Computed values

dichlorophosphazene [P41, tetragonal]
functional: rev-vdW-DF2
formation energy: -0.66 eV per atom
experiment: P4N4Cl8 (phase not stated): formation enthalpy -259.2 kcal/mol (relative to white phosphorus)

Ca2Os9B6 [P6/mmm]
functional: PBE
formation energy: 0.08 eV per atom